DFT results

bare Cu(111) versus methylated amorphous SiO2 (a model of SiOCH), with 2.8 Si-CH3 and 1.4 OH per nm², initial uptake of TaCl5 with no inhibitor, precursor at 10 Pa / transition-state theory on rev-vdW-DF2//r2SCAN+rVV10 (no better than guessing on published processes) (remark: this method missed its lab check on sticking probabilities; first steps on ideal surfaces, not a film's selectivity; one patch of a glass that a learned potential made; the limits are for a further step that takes 1 s or no time; the slab may have a lower form; this approach missed its lab check on selectivity) / lower limit of log_10[R_uptake(Cu(111))/R_uptake(SiOCH)] at 250 °C -2.8 / lower limit of log_10[R_uptake(Cu(111))/R_uptake(SiOCH)] at 400 °C -4.8 / lower limit of log_10[R_uptake(Cu(111))/R_uptake(SiOCH)] at 550 °C -6.1 / upper bound for the uptake rate on Cu(111) relative to that on SiOCH, as log10, at 250 °C 2.3 / upper bound for the uptake rate on Cu(111) relative to that on SiOCH, as log10, at 400 °C 2.7 / upper bound for the uptake rate on Cu(111) relative to that on SiOCH, as log10, at 550 °C 2.8